DFT results

compound, symmetry, system, method, remark, result
MgVO3, Cmcm, "Au substituting for V, 16.7% Au", r²SCAN, doubtful, computed widest gap near the Fermi level 0.754 eV
RuNb2, -, "slab model of the (001) surface, thickness: approx. 10 Å", MS0, -, work function 4.04 eV
half-Heusler RuZrSb, -, "Pb substituting for Sb, site fraction 1/8", r²SCAN, -, substitution energy 1.56 eV
AlZn3Pt4Sr2, "P-4m2, #115", -, HSE, -, bulk modulus 96 GPa
PbAl2ZrO6, P-3m1, "(11-20) surface, 5.2 Å film", r²SCAN, -, surface energy 0.69 J/m2
Mg2RhBiO6, R3, "Ti substituting for Rh, 1 in 4", GGA-PBEsol, -, substitution energy -6.85 eV
Al5Co4Ta, "P4/mmm, #123", -, PET-OMat-S (machine-learned potential), without LO-TO splitting, highest zone-center phonon 391 cm-1
PtZrGe, "P63mc, #186", -, GGA-PBEsol, -, elastic constant C33 200.9 GPa; elastic constant C44 74.03 GPa; Poisson's ratio (Hill average) 0.310; longitudinal speed of sound in a polycrystal 4.661 km/s; transverse speed of sound in a polycrystal 2.444 km/s; elastic Debye temperature 313.4 K
Ra2ScCuO4, P4/mmm, "Mn substituting for Sc, 1 in 4", DSH, -, computed widest gap near the Fermi level 4.856 eV; computed gap between filled and empty levels 4.856 eV; net spin moment of the cell 4 μB; largest spin moment on one atom 3.671 μB
MnCrVTi, "P4mm, #99", "(110) face, 8.2 Å thick film", HSE, -, work function 4.67 eV
Ga2Zn2Y, "I4/mmm, #139", "(100) face, 12.1 Å thick film", HSE, -, computed band gap 0.00 eV
MoPtNi2, I4/mmm, "neutral Ni vacancy, 32-atom cell, from the pure elements", MACE-MPA-0 (machine-learned potential), -, formation energy 1.74 eV